First-principles data

[the study of a defect (r²SCAN+rVV10, against HSE06's band edges)] PtC8S4F12 (space group P21/c), Ir on Pt's site: dopant E_form (mid-gap Fermi level) = 1.32 eV